Simulation summary

GAM predicts that tetragonal MgHgSn2As4 [I-4, No. 82] has a Hill shear modulus of 22.29 GPa, an aggregate Young's modulus Y (VRH) of 56.15 GPa, an elastic constant C11 of 59.08 GPa, an elastic constant C12 of 28.64 GPa, an elastic constant C13 of 29.10 GPa and an elastic constant C33 of 58.07 GPa. PET-OMat-S (machine-learned potential) predicts that FeB2 [P6/mmm] (on the lattice of TaB2) has a Hill shear modulus of 37.65 GPa, an aggregate Young's modulus Y (VRH) of 101.0 GPa, an elastic constant C11 of 356.9 GPa, an elastic constant C12 of 149.4 GPa, an elastic constant C13 of 82.40 GPa and an elastic constant C33 of 59.66 GPa.